Simulation summary

## AgNbO$_3$ (R$\bar{3}$)
PBEsol results
formation energy per atom: -1.91 eV/atom

## ordered Cd$_{0.5}$Zn$_{0.5}$S$_{0.75}$Se$_{0.25}$ (P3m1)
LDA results
formation energy per atom: -0.71 eV/atom

## Ta$_2$NbVO$_{10}$ (Pm)
PBEsol results
remark: doubtful: it includes the strain energy of another functional's geometry
formation energy per atom: -2.60 eV/atom

## tetragonal Cs$_2$AgF$_4$
optB88-vdW results
remark: doubtful: it includes the strain energy of another functional's geometry
formation energy per atom: -2.44 eV/atom

## WGeSi (P4mm)
MACE-MPA-0 (machine-learned potential) results
formation energy per atom: -0.14 eV/atom

## Ti$_3$NiSi$_8$ (Pm$\bar{3}$m)
LDA results
formation energy per atom: -0.19 eV/atom

## Ta3GeO8 (I-42m)
PBEsol results
formation energy per atom: -2.36 eV/atom

## BaTiSe$_3$ (Amm2)
SevenNet-l3i5 (machine-learned potential) results
formation energy per atom: -1.46 eV/atom

## LiMg$_4$As$_3$ (P$\bar{6}$m2)
PBEsol results
formation energy per atom: -0.37 eV/atom

## CoAgCu$_2$ (P2/m)
PET-OMat-S (machine-learned potential) results
formation energy per atom: 0.27 eV/atom

## ordered GaP$_{0.5}$As$_{0.5}$ (Pm), Pm atomic arrangement with 56% mixed pairs
SevenNet-l3i5 (machine-learned potential) results
formation energy per atom: -0.38 eV/atom

## Mg3WO6 (R-3)
rSCAN results
remark: doubtful: it includes the strain energy of another functional's geometry
formation energy per atom: -2.76 eV/atom

## YAl$_3$O$_6$ (C2/m)
LDA results
remark: doubtful: it includes the strain energy of another functional's geometry
formation energy per atom: -3.45 eV/atom

## Co$_2$PdGe (Fm$\bar{3}$m)
SevenNet-l3i5 (machine-learned potential) results
formation energy per atom: -0.06 eV/atom

## Al4TeSe2S (P31m)
PBE+D3(BJ) results
formation energy per atom: -0.61 eV/atom

## HfNb$_2$N$_3$ (P$\bar{3}$m1)
PW91 results
formation energy per atom: -1.28 eV/atom